calcium magnesium telluride Ca₅MgTe₆ [C2/m], native calcium interstitial (Caᵢ), optimal growth conditions for forming the defect / r2SCAN+rVV10 with HSE06 band edges (remark: further charges may be stable) / formation energy at the VBM for charge state +2 -0.96 eV / formation energy at the VBM for charge state +1 1.28 eV
barium zirconium oxide Ba₂Zr₇O₁₆ [R3̄], barium antisite on the zirconium site (Ba_Zr), 18f position, fractional coordinates 0.0, 0.37, 0.88, synthesis conditions most favouring the defect / r2SCAN with HSE06 band edges (remark: further charges may be stable) / formation energy at the VBM for charge state 0 4.82 eV / formation energy at the VBM for charge state -1 6.33 eV / formation energy at the VBM for charge state -2 7.91 eV
Na₂Li(NH₂)₃ [P4₂/m], hydrogen monovacancy (V_H), Wyckoff position 8k (0.24, 0.31, 0.43), in equilibrium with the host's decomposition products / r2SCAN with HSE06 band edges / formation energy at the VBM for charge state +3 -2.63 eV / formation energy at the VBM for charge state +2 -1.84 eV / formation energy at the VBM for charge state +1 -0.19 eV
M-TbTaO₄, titanium on the tantalum site (Ti_Ta), optimal growth conditions for forming the defect / r2SCAN with HSE06 band edges / formation energy at the VBM for charge state +2 0.13 eV